At the PBEsol level, a substitutional Mn impurity at the Al site (Mn_Al) in cubic double perovskite strontium aluminum tantalate (1 in 4) (remark: doubtful: the cell isn't fully relaxed) shows a substitution energy of 4.24 eV.
According to MACE-MPA-0 (machine-learned potential), a substitutional Bi impurity at the Ti site (Bi_Ti) (site 2 of 3) in Ti10Ga6N [P-31m] (1 in 20) has a substitution energy of 2.39 eV.
At the PBEsol level, a substitutional Lu impurity at the Mo site (Lu_Mo) (site 1 of 2) in beta′-molybdenum trioxide (1 in 8) (remark: doubtful: the cell isn't fully relaxed) shows a substitution energy of 2.44 eV.
According to r2SCAN+D3(BJ), P substituting for S (site 2 of 2) in SeS [P212121] (1 in 16) has a substitution energy of 0.79 eV.
According to HSE06, S substituting for Se (site 7 of 8) in Ta2WMoSe8 [P1] (1 in 16) (remark: doubtful: it includes the strain energy of another functional's geometry) has a substitution energy of -0.63 eV.
According to HSE06, a substitutional Sb impurity at the P site (Sb_P) in tetragonal H6PNO4 (1 in 4) (remark: doubtful: it includes the strain energy of another functional's geometry) has a substitution energy of 5.35 eV.
At the r2SCAN level, a substitutional Pb impurity at the Sb site (Pb_Sb) in ordered LaNi2Sb0.5As1.5 [P-4m2] (1 in 4) shows a substitution energy of 1.01 eV.
According to HSE06, Zn substituting for Li in LiScTi2O6 [Pmc21] (1 in 4) (remark: doubtful: it includes the strain energy of another functional's geometry) has a substitution energy of 3.17 eV.
At the LDA level, a substitutional Zr impurity at the Sc site (Zr_Sc) in Sc2SbTe [R-3m] (1 in 14) (remark: doubtful: it includes the strain energy of another functional's geometry) shows a substitution energy of 1.08 eV.
At the PET-OMat-S (machine-learned potential) level, a substitutional vanadium impurity at the Pt site (next to 5 S and 1 Se) in ordered PtS0.75Se0.75Te0.5 [P1] (1 in 8) (remark: doubtful: it includes the strain energy of another functional's geometry) shows a substitution energy of -0.71 eV.
At the r2SCAN+SOC level, K substituting for Sr in SrLa2SnO6 [R-3] (1 in 4) shows a substitution energy of 5.00 eV.
At the AM05 level, a substitutional Ni impurity at the Rh site (Ni_Rh) in RuRhAl2 [Fm-3m] (1 in 8) (remark: doubtful: it includes the strain energy of another functional's geometry) shows a substitution energy of 0.65 eV.
According to MS0, a substitutional I impurity at the Se site (I_Se) (site 4 of 6) in Cd5HgSe6 [Cm] (1 in 18) (remark: doubtful: it includes the strain energy of another functional's geometry) has a substitution energy of 0.88 eV.
At the SevenNet-l3i5 (machine-learned potential) level, F substituting for O (next to 4 Gd) in Gd2Ti2O7 [Fd-3m] (1 in 28) shows a substitution energy of 0.49 eV.
According to HSE06, a substitutional C impurity at the Ge site (C_Ge) (next to 2 Ge and 2 Si) in Sn3Ge4Si5 [Pm] (1 in 8) has a substitution energy of 3.20 eV.
At the HSE06 level, a substitutional Mo impurity at the Nb site (Mo_Nb) (site 2 of 2) in Ti5Nb3CN7 [Cm] (1 in 6) shows a substitution energy of 1.57 eV.
At the PET-MAD-S 1.6+D3(BJ) (machine-learned potential) level, a substitutional Se impurity at the P site (Se_P) (site 5 of 8) in ordered In0.625Ga0.375P [Cm] (1 in 24) shows a substitution energy of -0.30 eV.
According to N12, a substitutional Hg impurity at the In site (Hg_In) (6-fold site) in MgSnIn4S8 [R3m] (1 in 8) (remark: doubtful: it includes the strain energy of another functional's geometry) has a substitution energy of 1.02 eV.
According to r2SCAN, a substitutional Cl impurity at the Te site (Cl_Te) in stannite-type Cu2HgSiTe4 (1 in 16) has a substitution energy of 0.28 eV.
At the r2SCAN level, a substitutional Cd impurity at the In site (Cd_In) in CsCl-type RhIn (1 in 16) shows a substitution energy of 0.21 eV.
At the PBEsol level, a substitutional S impurity at the P site (S_P) in Ba2MgP2 [Ibam] (1 in 12) (remark: doubtful: it relaxed to a cell whose proportions differ from the given one's by over 8%) shows a substitution energy of -1.12 eV.
According to mBEEF, a substitutional Ir impurity at the Ge site (Ir_Ge) in argutite (germanium dioxide) (1 in 8) (remark: doubtful: it includes the strain energy of another functional's geometry) has a substitution energy of 3.62 eV.
According to PBEsol, a substitutional Se impurity at the S site (Se_S) in Y8BTe4S3 [R-3m] (1 in 6) has a substitution energy of 0.60 eV.
At the PBEsol level, As substituting for N in MoN2 [P-6m2] (1 in 36) shows a substitution energy of 3.92 eV.